Simulation summary

| Formula | Symmetry | Functional | Remark | Hole mass (harmonic mean over directions) [m_e] |
|---|---|---|---|---|
| Ba3SiSe3SO | Cm | r²SCAN | doubtful | 0.820 |
| Sc3In2Al2N7 | R-3m | r²SCAN | - | 0.587 |